Computed values

crystal; symmetry; case; method; remark; calculated band gap Eg [eV]
orthorhombic Co2MoHfSi2; #36; -; HSE06; -; 0.00
monoclinic TiLi2S3; #12; -; DD-RSH-CAM; -; 1.88
orthorhombic Nb2B3Sb; #74; -; r2SCAN; -; 0.00
Ba23Sr6CuO30; P1; -; PBE0; -; 3.30
HfSeS; F-43m; -; HSE06; -; 0.99
cubic Zn8Pd24RhY6Ba6; #221; -; r2SCAN; -; 0.00
Cu2CdGeSe3S; Cm; -; HSE06; -; 1.02
tetragonal Pd3FeV2; #123; non-spin-polarized; r2SCAN; -; 0.00
rhombohedral Mg4BiLiTe3; #160; -; HSE06; -; 2.09
chalcopyrite-type LiPN2; -; -; HSE06; -; 5.14
orthorhombic AlO2H; #62; -; HSE06; -; 7.36
rhombohedral Ge11Si6; #166; -; HSE06; -; 1.65
Cu12SnSi5O18; P1; no spin; B3LYP; -; 2.41
orthorhombic Ta5CuBiAg5Cs12Te24; #22; -; HSE06; -; 0.90
tetragonal ThAu2Br4Cl2; #136; -; HSE06; -; 2.65
Cs2NdScS4; P2/c; -; HSE06; 4f levels left out; 2.78